Calculated properties

| Crystal | Case | Functional | Remark | Result |
|---|---|---|---|---|
| amorphous SiO2 with 4.1 OH per nm² | reaction O-H* + (O)2GaEt* → (O)3Ga* + C2H6 (later ligand exchange; following O-H* + GaEt3 → O-GaEt2* + C2H6 and then O-H* + O-GaEt2* → (O)2GaEt* + C2H6; the grafted Ga is bonded to two O of the surface), 1.45 nm² cell | r2SCAN+rVV10 | this method missed its lab check on barriers; may be largely strain; one patch of a glass that a learned potential made | activation energy 1.80 eV; ΔE‡_rev (adsorbed products) 1.19 eV |
| otherwise H-saturated Si(110) | reaction SiH3CH3(g) → SiH2CH3* + H* (dissociative adsorption) at two bonded surface atoms (bare Si and bare Si), slab model with a 1.25 nm² lateral cell | rev-vdW-DF2//r2SCAN+rVV10 | r2SCAN+rVV10 missed its lab check on barriers | ΔE‡ (from the adsorbed state) 0.42 eV; saddle-point energy relative to the separated reactants -0.04 eV; backward reaction barrier 2.13 eV; ΔE‡_overall, largest rise from any state to a subsequent one 0.42 eV |